Simulation summary

β-Ga2O3 (C2/m), Fe–C complex (Fe_Ga–C_O), lowest-energy configuration for each charge state
functional: DFT (r2SCAN)
remark: the pair may not be bound; not checked against measurements
relaxation volume ΔV_rel of the 0 charge state: 6.9 Å³

4H-SiC, C–Al complex (C_Si–Al_Si), lowest-energy configuration for each charge state
functional: DFT (r2SCAN)
remark: not checked against measurements
relaxation volume ΔV_rel of the 0 charge state: -6.3 Å³
rate of change of formation energy with (001) in-plane biaxial tensile strain at charge 0: 181 meV/%
strain derivative of the defect formation energy for uniaxial stress along [100] (tensile strain positive), charge state 0, minimum over defect orientations: 46 meV/%
rate of change of the formation energy with uniaxial-stress tensile strain along [100], q = 0, highest value over orientations: 117 meV/%

Nb (Im-3m), vacancy–Au complex (V_Nb–Au_Nb), at the global minimum of its migration energy profile
functional: DFT (r2SCAN)
remark: the same calculation in PBEsol missed its lab check
relaxation volume: -9.2 Å³

corundum (Al2O3), Ga–C complex (Ga_Al–C_O), lowest-energy configuration for each charge state
functional: DD-r2SCAN
remark: not checked against measurements
relaxation volume of the defect with charge -1, electron chemical potential at the VBM: 9.4 Å³
charge-state -1 relaxation volume, Fermi level pinned to the conduction band edge: 1.4 Å³

wurtzite GaN (P63mc), Be–As complex (Be_Ga–As_N), lowest-energy configuration for each charge state
functional: hybrid DFT (HSE06)
remark: not checked against measurements
relaxation volume of the defect with charge -1, electron chemical potential at the VBM: 9.7 Å³
charge-state -1 relaxation volume, Fermi level pinned to the conduction band edge: 3.6 Å³
strain derivative of the defect formation energy, dE_f/dε, for biaxial tension in the (001) plane, q = -1, EF at the VBM: -160 meV/%
lowest slope of formation energy vs. tensile strain among defect orientations, uniaxial stress along [100], charge -1, Fermi level at the valence band maximum: -66 meV/%
maximum strain derivative of the defect formation energy over orientations, uniaxial tension along [100], charge state -1, Fermi level at the VBM: -30 meV/%

monoclinic HfO2 (P21/c), Lu on Hf's site next to Y on Hf's site, in its lowest form at each charge
functional: DD-r2SCAN
remark: the pair may not be bound; not checked against measurements
relaxation volume of the defect with charge -2, electron chemical potential at the VBM: 14.6 Å³
charge-state -2 relaxation volume, Fermi level pinned to the conduction band edge: 12.1 Å³
strain derivative of the defect formation energy, dE_f/dε, for biaxial tension in the (001) plane, q = -2, EF at the VBM: -282 meV/%
rate of change of formation energy with axial tensile strain, stress applied along [100] only, charge -2, electron chemical potential at the valence band maximum: -160 meV/%

ZrSiO4 (I41/amd), vacancy–N complex (V_O–N_O), at the global minimum of its migration energy profile
functional: DFT-PBEsol
remark: a rival form or path lies close; not checked against measurements
relaxation volume of the defect with charge -1, electron chemical potential at the VBM: -0.6 Å³
charge-state -1 relaxation volume, Fermi level pinned to the conduction band edge: -4.7 Å³

Ag (Fm-3m), Be substituting for Ag at the (111) coherent twin boundary
functional: r2SCAN (VASP)
defect relaxation volume away from the fault, in the bulk-like region: -12.5 Å³